At the r2SCAN+rVV10 level, the reaction C3H8(g) → CH(CH3)2* + H* (dissociative adsorption; CH(CH3)2 goes to the Al atom and H to the N atom) at two top atoms that face each other across a trough (bare Al and bare N) on clean (10-10) surface of AlN (in-plane supercell area of 1.23 nm²) (remark: charges from the smooth valence density) shows a net Bader charge of the reacting Al at the TS of 2.39 e, a net Bader charge of the reacting N at the TS of -2.18 e, a net Bader charge of the reacting C at the TS of -0.49 e and a net Bader charge of the reacting H at the TS of 0.35 e.